{"compound": "Al₂InSb₃", "space_group": "Imm2", "method": "a model fitted to full electron-phonon transport (PBEsol, on bands fitted to HSE06's, with spin-orbit coupling)", "maximum p-type power factor (direction-averaged, from a model fitted to full matrix elements) [μW/(cm K²)]": 23}